Calculated properties

FeCuCl4 (P-42c, tetragonal)
functional: DFT-r2SCAN
volume: 24.7 Å³ per atom

CuBa2BS4 (Fddd, orthorhombic)
functional: DFT-PBE
volume: 23.4 Å³ per atom

RuLiGe (Cmcm, orthorhombic)
functional: DFT-r2SCAN
volume: 13.3 Å³ per atom

Mn2Mg2AsBr5 (P-3m1, trigonal)
functional: r2SCAN+U+rVV10
volume: 25.4 Å³ per atom